First-principles data

compound, method, remark, 0 K thermochemical limit for the reaction [eV]
gas-phase ion-pair formation e⁻ + ZrCl2(NEtMe) → ZrCl(NEtMe)⁺ (rearranged) + Cl⁻ + e⁻, ωB97M-V//ωB97X-D3(BJ), not checked against measurements, 7.66